- NiPdS3 (space group P21/m), (001) surface, no spin: r²SCAN+rVV10 surface energy 0.15 J/m²
- Pb7Mn2Si6O21 (space group R-3): DFT (r2SCAN) shear modulus of elasticity 33 GPa, Young's modulus of elasticity 82 GPa
- AIS (AgInS2) (space group P41212): TASK theoretical energy band gap 1.85 eV [measured: AgInS2 (chalcopyrite, I-42d): band gap 1.9 eV (direct, at unspecified low temperature, electroreflectance)]
- BaMg3Zn2 (space group P6/mmm), (10-10) surface: DFT (r2SCAN) surface energy 0.70 J/m²
- IrSi2 (space group Fm-3m): r²SCAN+rVV10 plasma frequency ω_p along a 6.57 eV, b-axis plasma frequency 6.57 eV, c-axis plasma energy ħω_p 6.57 eV, max. eigenvalue of the ω_p tensor 6.57 eV
- Ba12Hf6Zr5TiO36 (space group P-3m1): DFT (r2SCAN) atomic volume 14.5 Å^3/atom
- germanium(IV) sulfide (GeS2) (space group Cmc21), bands: hse06, direction: fastest, kelvin: 300, field: 100, length: 50: ensemble Monte Carlo (on r²SCAN's valleys corrected by HSE06) (remark: with couplings borrowed from higher states) Monte Carlo electron mobility along the field 250 cm² V⁻¹ s⁻¹
- Sn3As3P (space group I213): r²SCAN+rVV10 theoretical energy band gap 0.88 eV